Computed values

Within r2SCAN with HSE06 band edges, the ZrB2–ZnTe(001) interface (remark: this method failed a lab check: a barrier's change between two contacts on one III–V crystal; this method failed a lab check: a barrier's change between two nitrides or other such compounds on Si or Ge) is found to have an electron barrier of 0.87 eV and a hole barrier of 1.09 eV.

Within r2SCAN+rVV10 with HSE06 band edges, Yb3Si5(10-10) (P-62m) on top of MoO3(100) (Pnma) (remark: this method failed a lab check: a barrier's change between two metals on one substrate) is found to have an electron barrier of 0.19 eV and a hole barrier of 3.01 eV.

Ru(0001) (P6_3/mmc) on top of ZnPdF6(01-12) (R-3) was studied in r2SCAN+rVV10 with HSE06 band edges (remark: this method failed a lab check: a barrier's change between two metals on one substrate), where its electron barrier equals 0.51 eV and its hole barrier equals 3.39 eV.

Fm-3m TiN(100) on Pna21 CdP2(100) was studied in r2SCAN+rVV10 with HSE06 band edges (remark: this method failed a lab check: a barrier's change between two metals on one substrate), where its electron barrier equals 0.66 eV and its hole barrier equals 1.46 eV.

ScPt3(111) (Pm-3m) on top of YOF(0001) (R-3m) was studied in r2SCAN+rVV10 with HSE06 band edges (remark: this method failed a lab check: a barrier's change between two metals on one substrate), where its electron barrier equals 2.85 eV and its hole barrier equals 3.81 eV.

Within r2SCAN with HSE06 band edges, the ScGa–ZnTe(110) interface (remark: this method failed its lab check) is found to have an electron barrier of 0.85 eV and a hole barrier of 1.11 eV.

Within r2SCAN with hybrid band edges, an amorphous Ga0.7Al0.3O0.91N0.39/4H-SiC stack (remark: a learned potential made the glass; this method failed a lab check: barrier for electrons) is found to have an electron barrier of -0.737 eV.

the Ga–diamond(111) interface was studied in r2SCAN with HSE06 band edges (remark: this method failed its lab check), where its electron barrier equals 4.34 eV and its hole barrier equals 0.95 eV.

Hf(0001) (P6_3/mmc) on top of SrGa4O7(100) (C2/c) was studied in r2SCAN+rVV10 with HSE06 band edges (remark: this method failed a lab check: a barrier's change between two metals on one substrate), where its electron barrier equals 0.51 eV and its hole barrier equals 3.87 eV.

ZrIr2 on AlP(001) was studied in r2SCAN with HSE06 band edges (remark: this method failed its lab check), where its electron barrier equals 0.68 eV and its hole barrier equals 1.58 eV.

Pd2Si(10-10) (P-62m) on top of YVO4(100) (I4_1/amd) was studied in r2SCAN+rVV10 with HSE06 band edges (remark: this method failed a lab check: a barrier's change between two metals on one substrate), where its electron barrier equals 0.33 eV and its hole barrier equals 4.13 eV.

Within r2SCAN with HSE06 band edges, the BaSi–Si(110) interface (remark: this method failed its lab check) is found to have an electron barrier of 0.47 eV and a hole barrier of 0.65 eV.

NbP(001) (I4_1md) on top of Si(111) (Fd-3m) was studied in r2SCAN+rVV10 with HSE06 band edges (remark: this method failed a lab check: a barrier's change between two metals on one substrate), where its electron barrier equals 0.24 eV and its hole barrier equals 0.87 eV.

an amorphous BaO/SiGe3 stack was studied in r2SCAN with hybrid band edges (remark: a learned potential made the glass; this method failed its lab check), where its electron barrier equals 1.298 eV and its hole barrier equals 1.581 eV.

Ti2GaN(0001) (P6_3/mmc) on top of LuNbO4(110) (C2/c) was studied in r2SCAN+rVV10 with HSE06 band edges (remark: this method failed a lab check: a barrier's change between two metals on one substrate), where its electron barrier equals 0.63 eV and its hole barrier equals 4.57 eV.

Fm-3m InTe(111) on Pnma Sn2S3(001) was studied in r2SCAN+rVV10 with HSE06 band edges (remark: this method failed a lab check: a barrier's change between two metals on one substrate), where its electron barrier equals 0.33 eV and its hole barrier equals 0.90 eV.

Au(100)/monolayer PdSe2 was studied in r2SCAN+rVV10 with HSE06 band edges (remark: this method failed a lab check: a barrier's change between two contacts, against spectra), where its electron barrier equals 0.716 eV and its hole barrier equals 1.529 eV.

the Re2P–GaSb(110) interface was studied in r2SCAN with HSE06 band edges (remark: this method failed its lab check), where its electron barrier equals 0.31 eV and its hole barrier equals 0.22 eV.

Within r2SCAN with HSE06 band edges, V on InP(110) (remark: this method failed a lab check: a barrier's change between two contacts on one III–V crystal; this method failed a lab check: a barrier's change between two nitrides or other such compounds on Si or Ge) is found to have an electron barrier of 0.28 eV and a hole barrier of 1.05 eV.

HfMo2(111) (Fd-3m) on top of BeO(0001)A (P6_3mc) was studied in r2SCAN+rVV10 with HSE06 band edges (remark: this method failed a lab check: a barrier's change between two metals on one substrate), where its electron barrier equals 4.88 eV and its hole barrier equals 4.72 eV.

Within r2SCAN with hybrid band edges, an amorphous Al0.5Ho0.5O1.29N0.14/4H-SiC stack (remark: a learned potential made the glass; this method failed a lab check: barrier for electrons; 4f levels left out) is found to have an electron barrier of 0.676 eV.

Ti3Al(10-10) (P6_3/mmc) on top of HfZrO4(110) (P-1) [baddeleyite (110)] was studied in r2SCAN+rVV10 with HSE06 band edges (remark: this method failed a lab check: a barrier's change between two metals on one substrate), where its electron barrier equals 1.19 eV and its hole barrier equals 4.17 eV.

Within r2SCAN+rVV10 with HSE06 band edges, Mo5Si3(100) (I4/mcm) on top of SrS(100) (Fm-3m) (remark: this method failed a lab check: a barrier's change between two metals on one substrate) is found to have an electron barrier of 0.65 eV and a hole barrier of 2.77 eV.

the HfSi–Si(001) interface was studied in r2SCAN with HSE06 band edges (remark: this method failed its lab check), where its electron barrier equals 0.42 eV and its hole barrier equals 0.70 eV. In experiments on HfSi on Si, the Schottky barrier for electrons is 0.53 eV.